When hexagonal ScMg2Se3F (P-6m2, No. 187) ((0001) plane strained biaxially by -1.5%) is calculated with PBEsol, the energy relative to the unstrained cell is 4.969 meV/atom and the mean in-plane stress, positive in tension is -2.903 GPa.